When a Zn-on-Pd substitution (Zn_Pd) in GaNiPd (P4/nmm) (1/8 substitution) is calculated with r²SCAN, the density of states within about 0.4 eV of the Fermi energy is 0.491 states/eV per atom.

When a neutral O interstitial in Pt3Pd3Zn (P63/m) (28-atom cell) is calculated with PBEsol+U, the density of states within about 0.4 eV of the Fermi energy is 1.156 states/eV per atom.

When a neutral Au monovacancy (V_Au) in Al3AuPt2Zr3 (P31m) (simulation box of 54 atoms) is calculated with optB88-vdW, the density of states within about 0.4 eV of the Fermi energy is 0.595 states/eV per atom.

We ran GGA-PBEsol on a Mo-on-Zr substitution (Mo_Zr) in NbRu2Zr (P4/mmm) (1/8 substitution) and found that its density of states within about 0.4 eV of the Fermi energy is 0.665 states/eV per atom.

When a neutral Ni monovacancy (V_Ni) (next to 2 Fe, 2 Mn and 8 Ni) in FeMn2Ni7Pt2 (Cmmm) (simulation box of 24 atoms) is calculated with HSE, the density of states within about 0.4 eV of the Fermi energy is 0.276 states/eV per atom, the spin polarisation of the electronic states near the Fermi level is -19.44 %, the total spin magnetic moment of the cell is 35.01 μB and the maximum atom-resolved spin moment is 4.112 μB.

We ran OFR2 on ZrTa2Pt2Se10 (P-3m1) and found that its density of states within about 0.4 eV of the Fermi energy is 0.296 states/eV per atom.

We ran HSE on Ca2Rh2SiGeN2 (P21/m) and found that its density of states within about 0.4 eV of the Fermi energy is 0.138 states/eV per atom.

When neutral antisite In on the Mg sublattice (In_Mg) in HfInMg2 (P4/mmm) (simulation box of 32 atoms) is calculated with HSE, the density of states within about 0.4 eV of the Fermi energy is 0.340 states/eV per atom.